Computed values

Compound; Space group; System; Method; Remark; Valence band maximum below the vacuum level [eV]
AlGa2InO6; R-3, rhombohedral; (11-20) surface, slab thickness = 7.8 Å; TM; -; 7.26
MgKSbCl6; P312, trigonal; (11-20) surface, slab thickness = 10.0 Å; PBEsol; -; 6.93
fergusonite NbGdO4; -; (010) surface, slab thickness = 16.5 Å; r²SCAN; -; 7.31
Zr3S2Se4; -; two-dimensional crystal; PBEsol; -; 5.67
CuYSTe; P21/c, monoclinic; (010) surface, slab thickness = 3.7 Å; HSE06; -; 4.92
Sn4AuRb3; Pmmn, orthorhombic; (100) surface, slab thickness = 10.6 Å; HSE06; -; 3.15
Zn2PAt; I-42d; (110) surface, 4.2 Å film; HSE12; -; 6.35
HfSSe; -; two-dimensional crystal; EV93; -; 5.59
AgBS2; -; film, in (001) orientation,, film thickness ~9 Å, plane indexed on the ordered lattice; HSE12; -; 6.84
InAlAsSb; P3m1; (11-20) surface, 6.5 Å film; r²SCAN; -; 5.26
ordered PtSe1.5Te0.5; -; two-dimensional crystal; r²SCAN+D3(BJ); -; 5.43
Zn3S2Se; P31m, trigonal; (10-10) surface, slab thickness = 11.5 Å; PBEsol; -; 5.96
VZnO3; Cmcm, orthorhombic; (010) surface, slab thickness = 10.2 Å; r²SCAN; -; 5.74
GaSc5N6; C2/m, monoclinic; (010) surface, slab thickness = 14.1 Å; r²SCAN; -; 3.55
Y2NiAs2; P63/mmc; (11-20) surface, 6.1 Å film; HSE06; -; 4.06
TaMoSe3Te; Cm; sheet, 1 layer; MS-B86bl; -; 5.14
GaIn4As3Sb2; Cm, monoclinic; (010) surface, slab thickness = 6.6 Å; PBEsol; -; 4.79
SnSe3; P21/m, monoclinic; (100) surface, slab thickness = 11.2 Å; rev-vdW-DF2; -; 4.86
W2S3Te; -; sheet; r²SCAN; doubtful; 5.97
AlGa2AsSe3; Cm, monoclinic; (010) surface, slab thickness = 9.7 Å; LDA; doubtful: the cell's symmetry or starting geometry may have kept it from a lower structure; 5.13
Al2Ga3P3Sb2; R3m, rhombohedral; (11-20) surface, slab thickness = 6.1 Å; LDA; -; 5.26
ReLaK2N4; I-4, tetragonal; (100) surface, slab thickness = 12.1 Å; r²SCAN; -; 4.13
GdOCl; P4/nmm, tetragonal; (100) surface, slab thickness = 9.7 Å; r²SCAN; -; 5.92
ordered HgS0.5Te0.5; I-42d, tetragonal; (110) surface, slab thickness = 8.8 Å; r²SCAN; -; 5.41